{"compound": "(112̄0)-oriented Li₂NbBiO₆ surface", "space_group": "R3̄, rhombohedral", "system": "d_slab = 5.3 Å", "method": "PBE", "γ_surf [J/m²]": 0.74}